DFT results

Task: estimate the PBEsol + transition-state theory with r²SCAN vibrations result for Al2Lu (Fd-3m, no. 227) (0.2 at.% excess Al) (remark: the same calculation in r2SCAN missed its lab check on diffusion in compounds; a lower path may exist).
Answer: Ea(Df.u., 300 °C) for net transport of whole formula units, non-tracer 2.79 eV, log10[Df.u. (cm² s⁻¹)] for net mass transport of complete formula units, not tracer diffusion, at 100 °C -36.5, log10[Df.u. (cm² s⁻¹)] for net mass transport of complete formula units, not tracer diffusion, at 300 °C -24.2 and log10[Df.u. (cm² s⁻¹)] for net mass transport of complete formula units, not tracer diffusion, at 400 °C -20.6